compound	symmetry	theory	result
Pb2Pd5Hf	I4/mmm	r2SCAN	ρ_calc 11.69 g/cm^3; cohesive energy (E_coh) 4.48 eV per atom; DOS(EF) 0.557 per eV per atom
Ti6Ta3C6Sb2Cl4	C2/m	r2SCAN	ρ_calc 6.88 g/cm^3; cohesive energy (E_coh) 6.15 eV per atom; DOS(EF) 0.294 per eV per atom
MoHf2Si2	P4/mbm	r2SCAN	ρ_calc 10.19 g/cm^3; energy relative to competing phases -25 meV atom⁻¹; cohesive energy (E_coh) 6.35 eV per atom; DOS(EF) 0.27 per eV per atom
Mg2PBr	Pna2_1	r2SCAN	ρ_calc 2.45 g/cm^3; energy relative to competing phases 165 meV atom⁻¹; cohesive energy (E_coh) 3.03 eV per atom